DFT results

With DFT-r2SCAN, we obtain for BaSrPt (#107) a density ρ of 6.378 g/cc, an avg. NN distance r_NN of 3.225 angstrom, an a-axis length of 3.838 angstrom, a unit-cell parameter c of 14.85 angstrom and an average Pt-site bond length (8 nearest neighbors) of 3.238 angstrom.
With DFT-PBEsol, we obtain for Ta4Hf3NbC4 (#1) a density ρ of 13.47 g/cc, an avg. NN distance r_NN of 2.181 angstrom, an a-axis length of 5.958 angstrom, a b-axis length of 5.967 angstrom, a unit-cell parameter c of 6.259 angstrom and an average distance from Nb to its 3 nearest neighbors of 2.206 angstrom.